{"formula": "Rb₂PbZnF₆", "sg": "No. 225", "xc": "DFT-r2SCAN", "average electron effective mass [m0]": 0.75}
{"formula": "VAl", "sg": "No. 65", "xc": "PET-OMAD-S (machine-learned potential)", "remark": "doubtful: it relaxed to a cell whose proportions differ from the given one's by over 8%", "average volume per atom [Å³ per atom]": 13.8}